| formula | space group | case | functional | result |
|---|---|---|---|---|
| MgZr(BO3)2 | R-3 | - | DFT-r2SCAN | bulk modulus 149 GPa |
| TbPdCu4 | P-6m2 | spin-orbit: if heavy | linear response in r2SCAN | EPC constant λ (r2SCAN, SOC-corrected where applicable) 0.31 |